Computed values

Within HISS, Ti2GeC (space group R3m) is found to have a computed VBM–CBM gap of 0.0 eV. Experimentally, Ti2GeC (MAX phase) has a band gap of 0 eV (metallic, no gap). Ga₄P₂AsSb (space group #156) was studied in DFT-HSE06, where its computed lowest direct bandgap equals 0.320 eV. Ga₃In₂As₂Sb₃ (space group #160) (ε_biax = +0.5% in the (101̄0) plane) was studied in PET-OMAD-S (machine-learned potential), where its mean atomic volume equals 29 Å^3/atom. GaAg₃ (space group #187) was studied in PET-OMAD-S (machine-learned potential), where its mean atomic volume equals 17 Å^3/atom.